ZrF4 (β polymorph), (100) surface, reaction Zr(dmae)2* + 2 F* → Zr vacancy + ZrF2(dmae)2(g) (dmae = 2-dimethylaminoethoxide) at a top Zr atom (originally bonded to 6 F), 1.54 nm² surface cell; RPBE//r2SCAN+rVV10 (remark: not checked against measurements; a state may be metastable); etch product desorption energy: 0.18 eV
clean Cu(111), inhibitor layer of phenol (bound by phenol → C6H5O* + ½ H2), 1.48 nm² supercell; rev-vdW-DF2//r2SCAN+rVV10 (remark: r2SCAN+rVV10 missed its lab check on layers' densities and losses; the full layer is bonded otherwise than a lone molecule); differential reaction energy per molecule between coverages of 4 and 4.7 nm⁻²: -0.67 eV; differential reaction energy per molecule between coverages of 4.7 and 5.4 nm⁻²: 0.40 eV
the reactant complex of the gas-phase oxidative addition Rh(CH2CHCH2)(CO) + NH3 → RhH(CH2CHCH2)(NH2)(CO), singlet; PBE0-D3(BJ)//ωB97X-D3(BJ) (remark: not checked against measurements); ΔH(298 K) relative to separated reactants: -117.5 kJ/mol
surface-hydroxylated (0001) α-Al2O3 (areal density of bridging OH = 15.3 nm⁻²), O atom (in CH3O3S, which has no bond to the surface; bonded to S; accepting an H bond from O; one of 2 alike) of reacted MeSO3H (split into CH3O3S (with no bond to the surface) and H (on O)), adsorbed at an areal density of 0.73/nm²; r2SCAN ΔSCF on r2SCAN+rVV10 geometries (remark: not checked against measurements; other products may be lower); O 1s binding energy shift relative to O bonded to S in gas-phase methanesulfonic acid: -2.59 eV; initial-state part of the O 1s shift (relative to O bonded to S in gaseous MeSO3H): -1.48 eV; final-state (screening) part of the O 1s shift (relative to O bonded to S in gaseous MeSO3H): -1.11 eV
α-quartz O2Si, niobium on the silicon site (Nb_Si), total spin moment of 1 μB in the 0 charge state and 2 μB in the -1 charge state; DD-r2SCAN (remark: such values missed their lab check); vertical optical emission energy, conduction band to defect, charge 0 before capture: 0.98 eV; Franck-Condon photoionization energy for electron release from charge -1: 3.73 eV; vertical emission energy for radiative hole capture at charge state -1: 6.85 eV; vertical photoionization energy for hole emission from charge state 0: 9.60 eV
FE Hf0.5Zr0.5O2(001) (Pca2_1) between Si-terminated MoSi2(001) plates with no voltage across them, 8 cation planes thick, ordered alloy, tetragonal MoSi2 strained to fit the film, abrupt single-domain model, polarization counted from cubic fluorite, polarized from bottom to top, with one O moved from the film's outermost layer into the electrode at the bottom interface, one per 53 Å², neutral cell; r2SCAN+rVV10 (remark: not checked against measurements); nearest Zr-to-vacancy distance (relaxed): 2.27 angstrom; nearest Si-to-vacancy distance (relaxed): 2.24 angstrom; nearest O-to-vacancy distance (relaxed): 2.54 angstrom; nearest Mo-to-vacancy distance (relaxed): 2.17 angstrom; distance from the moved O to the nearest Si (after relaxation): 1.80 Å; distance from the moved O to the nearest Mo (after relaxation): 2.09 Å
TiO2 anatase, (100) film at -2% biaxial strain, space group Imma, the ideal anatase cell's axes; PBEsol (remark: not checked against measurements); lattice parameter a: 3.833 angstrom; b-axis length: 3.694 angstrom; c lattice parameter: 9.362 angstrom; cell volume divided by the number of formula units: 33.14 Å3
Si(111), with one OH on each top Si atom, etch step (*Si)3Si(OH) + HBr(g) → (*Si)3SiBr + H2O(g) (HBr replacing OH), 1.15 nm² cell; r2SCAN+rVV10 (remark: its k-points omit Γ, so the gap may be too wide); E_HOMO − E_vac of the slab before reaction: -4.56 eV; E_LUMO − E_vac of the slab before reaction: -3.26 eV; E_HOMO − E_vac of the slab (after the step, any gaseous product desorbed): -4.81 eV; lowest unoccupied energy level of the slab relative to vacuum after the reaction step and removal of any gaseous product: -3.51 eV
dissociation step *CH2C(O)O → *CH2 + *CO2 on the (0001) facet of Co; harmonic transition-state theory on rev-vdW-DF2 (remark: this method missed its lab check on barriers); log10 of the forward rate coefficient in s⁻¹ at 200 °C: 6.7; log10 of the forward rate coefficient in s⁻¹ at 300 °C: 7.9; log10 of the forward rate coefficient in s⁻¹ at 400 °C: 8.7; log10 of the backward rate constant in site⁻¹ s⁻¹ at 300 °C and unit coverages: 7.2
free-standing h-BN monolayer with one B vacancy and one W adatom, at 4% biaxial tensile strain; r2SCAN+rVV10 (remark: not checked against measurements; assumes that the spin changes freely; leaving the opening costs more); activation energy for penetration of the sheet from the site where it lands: 0.69 eV
an adatom of Ti on free-standing monolayer 1T-PtSe2; r2SCAN+rVV10 (remark: the same atoms are lower as another defect; not checked against measurements); binding energy of the free neutral atom to the sheet (positive if bound): 5.01 eV
TiN(100) (clean surface), reaction Ru(EtCp)2 → C14H17Ru* + H* (by C-H scission, on the surface's metal atoms; Ru(EtCp)2 = bis(ethylcyclopentadienyl)ruthenium) at a full inhibitor layer of butanal (bound by butanal → C4H7O* + ½ H2; 5.6 per nm²), less one molecule per cell,, surface cell area 1.78 nm², p = 10 Pa; transition-state theory on r2SCAN+rVV10 (remark: not checked against measurements; a higher saddle may lie on the way; an unconfirmed saddle; assumes that the H is carried off; with estimated vibrations); log10 of the site-normalized net reaction rate in s⁻¹ at 150 °C, with competing channels neglected: -19.1; log10 of the site-normalized net reaction rate in s⁻¹ at 250 °C, with competing channels neglected: -15.6; log10 of the site-normalized net reaction rate in s⁻¹ at 350 °C, with competing channels neglected: -13.2